Simulation summary

PBE predicts that Sn2GeSiC2N8 (space group Pm) (remark: doubtful: the cell and its end members may not have kept one structure) has a Sn2GeSi3N8–Sn2GeC3N8 mixing energy (Pm endmembers as reference) of 13.23 meV atom⁻¹.

PET-OMat-S+D3(BJ) (machine-learned potential) predicts that Sn2GeSi2CN8 (space group Pm) (remark: doubtful: the cell and its end members may not have kept one structure) has a Sn2GeSi3N8–Sn2GeC3N8 mixing energy (Pm endmembers as reference) of -2.241 meV atom⁻¹.